First-principles data

## KSmP2S6 (P21)
r2SCAN meta-GGA results
powder d_eff: 3.10 pm/V
maximum SHG coefficient d for parallel pump and harmonic polarizations: 6.19 pm/V
Miller coefficient: 0.061 pm/V